monomeric trimethylaluminum on bare W(110), coverage 0.88 per nm², reacted: split into AlCH3 (on W) and 2 × CH3 (on W), 2 Al-C bonds opened by rev-vdW-DF2 (remark: the same calculation in r2SCAN+rVV10 missed its lab check; counts from the monomer, though the vapour can be largely dimers; other products may be lower) → reactive adsorption energy from the gas (negative if exothermic) -3.29 eV
C2H2 on H-terminated Si0.5Ge0.5(100)-(2×1), with one H per dimer atom, coverage 0.82 per nm², reacted: 1 of its C on 1 Ge, 1 of its C on 1 Si, inserted into a surface bond, and in the surface 1 Ge-Si bond opened by r2SCAN+rVV10 (remark: not checked against measurements; one random arrangement of the alloy; other products may be lower) → reactive adsorption energy from the gas (negative if exothermic) -1.93 eV
EtOH adsorbed on bare β-Si3N4(0001), coverage 0.67 per nm², reacted: split into C2H5O (on Si) and H (on N), 1 O-H bond opened by HSE06-D3//r2SCAN+rVV10 (remark: not checked against measurements; the surface is metastable, as it has a lower form; other products may be lower) → reactive adsorption energy from the gas (negative if exothermic) -4.03 eV
Zr(OiPr)4 adsorbed on α-cristobalite SiO2(101) with 4.9 single silanols per nm², coverage 0.61 per nm², reacted: ZrC12H29O4 (with H from the surface, on O) by ωB97M-V//r2SCAN+rVV10 (remark: the same calculation in r2SCAN+rVV10 missed its lab check; counts from the monomer, though the vapour can be largely dimers; other products may be lower) → reactive adsorption energy from the gas (negative if exothermic) -2.17 eV
SiH2(NHtBu)2 adsorbed on Ru(0001), with a full layer of H in fcc hollows, coverage 0.63 per nm², reacted: SiC8H23N2 (with H from the surface, on Ru) by r2SCAN+rVV10 (remark: not checked against measurements; other products may be lower) → reactive adsorption energy from the gas (negative if exothermic) -1.21 eV
HCl adsorbed on bare rutile GeO2(110), coverage 0.93 per nm², reacted: split into Cl (on Ge) and H (on O), 1 Cl-H bond opened by rev-vdW-DF2//r2SCAN+rVV10 (remark: not checked against measurements; depends on the slab's thickness) → reactive adsorption energy from the gas (negative if exothermic) -1.59 eV
InMe3 adsorbed on amorphous Al2O3 with 7.2 OH per nm², coverage 0.90 per nm², reacted: split into InC2H6 (on O) and CH3 (on Al), 1 In-C bond opened by r2SCAN+rVV10 (remark: not checked against measurements; one small patch, and a learned potential made the glass; the surface is metastable, as it has a lower form; other products may be lower) → reactive adsorption energy from the gas (negative if exothermic) -1.37 eV
InMe3 adsorbed on bare C54-TiSi2(001), coverage 0.64 per nm², reacted: split into InC2H6 (on Si and Ti) and CH3 (on Si), 1 In-C bond opened by rev-vdW-DF2 (remark: not checked against measurements; the thin slab distorts; the surface is metastable, as it has a lower form; other products may be lower) → reactive adsorption energy from the gas (negative if exothermic) -2.20 eV